Q: What does rev-vdW-DF2//r²SCAN+rVV10 give for the reaction Co(CO)2* + H2 → Co(CO)(H2)* + CO on TiN(111), with a full layer of O in the places of the next N, and H on one O in three, carrying the product of O-H* + CoCp(CO)2 → O-Co(CO)2* + CpH (0.93 nm² cell) (remark: not checked against measurements; includes a rearrangement of the surface; the precursor's own reaction is doubtful)?
A: The activation barrier from the adsorbed state is 1.07 eV.

Task: estimate the transition-state theory on rev-vdW-DF2//r²SCAN+rVV10 result for Co(CO)3(NO) adsorbed on a full inhibitor layer of (dimethylamino)trimethylsilane (bound by SiMe3(NMe2) + H* → SiC3H9* + C2H7N; 2.8 per nm²), less one molecule per cell, on amorphous SiO2 with 4.1 OH per nm² (1.45 nm² cell) (remark: not checked against measurements; one patch of a glass that a learned potential made; the slab has a lower form; with estimated vibrations).
Answer: log10 of the molecular desorption rate constant in s⁻¹ at 150 °C 12.7

Task: estimate the rev-vdW-DF2//r²SCAN+rVV10 result for the reaction Mo(cht)(CO)2* + H2 → Mo(cht)(CO)(H2)* + CO (with further changes of bonds) on amorphous HfO<sub>2</sub> at an OH density of 6.7 per nm² with adsorbed Mo(cht)(CO)<sub>2</sub>*, formed by loss of CO from Mo(cht)(CO)<sub>3</sub> (1.19 nm² cell) (remark: not checked against measurements; one patch of a glass that a learned potential made; the precursor's own reaction is doubtful; the reference surface relaxed to a lower form; the surface rearranged as it relaxed).
Answer: reaction energy from the separated reactants to the adsorbed products 1.49 eV

Q: What does r²SCAN+rVV10 give for the reaction [C6H5N]H* + Al(iBu)3 → [C6H5N]Al(iBu)2* + isobutane (Al(iBu)3 = triisobutylaluminium) at a full inhibitor layer of aniline (bound by aniline → C6H6N* + ½ H2; 2.7 per nm²) on bare W(110) surface (1.48 nm² cell) (remark: not checked against measurements)?
A: The E<sub>TS</sub> relative to the separated reactants is -0.32 eV, the activation barrier from the adsorbed state is 1.14 eV, the reaction energy from the separated reactants to the adsorbed products is -1.94 eV and the energy of the separated products relative to the separated reactants is -1.39 eV.

Q: What does transition-state theory on r²SCAN+rVV10 give for the reaction Co(iPr-amd)2 → Co(iPr-amd)* + iPr-amd* (Co(iPr-amd)2 = bis(N,N'-diisopropylacetamidinato)cobalt) on bare Ru(0001) surface (1.57 nm² cell, gas at 10 Pa) (remark: this method missed its lab check on sticking probabilities; a higher saddle may lie on the way; crowded by its periodic images; the adsorbed molecule has a nearly broken bond; with estimated vibrations)?
A: The lg(A/s⁻¹) for the forward reaction of the adsorbed reactant, T = 250 °C is 15.3 and the log10 of the rate constant from the adsorbed state in s⁻¹ at 250 °C is 9.5.